V2O3H(OH)2 (C2/m): theory against experiment

Density: calculated: r2SCAN+rVV10 3.7 g/cm³; r²SCAN 3.64 g/cm³ | experiment: 3.53 g/cm³ (haggite)